BaSrZnAl [R3m], (11-20)-oriented surface, 4.5 Å thick film
functional: r2SCAN+SOC
density of electronic states g(E) within roughly 0.2 eV on either side of the Fermi level: 1.015 states/eV per atom

NaIBr2 [P6_3/mmc], (11-20)-oriented surface, 11.5 Å thick film
functional: DFT-PBEsol
IP: 5.8 eV

ilmenite-type ZnGeO3 [R-3], palladium at the zinc position (PdZn), site fraction 1/8
functional: GW (G0W0@r2SCAN)
calculated largest eigenvalue gap in the neighborhood of the Fermi level: 2.917 eV
calculated ε(lowest unoccupied) − ε(highest occupied): 2.917 eV

SrNiCu2 [R3m], neutral carbon interstitial (C_{i}), 32-atom host supercell, chemical potentials taken from the elemental phases
functional: DFT-PBEsol
E_form: 1.7 eV

ScPt2In, (110) film, thickness ~7 Å, Cd replacing the outermost In atoms
functional: HSE12s+SOC
calculated band gap: 0.0 eV

Co6SiGe2 [P-62m], aluminum at the germanium position (AlGe), site fraction 1/6
functional: r2SCAN+rVV10
density of electronic states g(E) within roughly 0.4 eV on either side of the Fermi level: 0.806 states/eV per atom
spin polarisation in the vicinity of the Fermi level: -67.07 %
largest local magnetic moment (spin contribution): 1.431 μ_B

LaPtAuAl5 [Imm2], strontium at the lanthanum position (SrLa), site fraction 1/4
functional: DFT-PBEsol
density of electronic states g(E) within roughly 0.4 eV on either side of the Fermi level: 0.307 states/eV per atom

Po3Se [Im-3m]
functional: RPA@r2SCAN
formation energy from the elements: 0.1 eV/atom

ScB4 [P4/mbm], (100)-oriented surface, 3.5 Å thick film
functional: DFT-HSE06
remark: doubtful: it includes the strain energy of another functional's geometry
surface energy γ: 2.1 J/m2

NaGeP [P6_3mc], (11-20)-oriented surface, 5.4 Å thick film
functional: DFT (LDA)
IP: 4.0 eV

HfRhGe [P31m], neutral rhodium-on-hafnium antisite defect (RhHf), 27-atom host supercell, chemical potentials taken from the elemental phases
functional: DFT-HSE06
remark: doubtful: it includes the strain energy of another functional's geometry
E_form: 1.3 eV

Sc4InAlN6 [Pmm2]
functional: DFT-HSE06
calculated largest eigenvalue gap in the neighborhood of the Fermi level: 1.674 eV
calculated ε(lowest unoccupied) − ε(highest occupied): 1.674 eV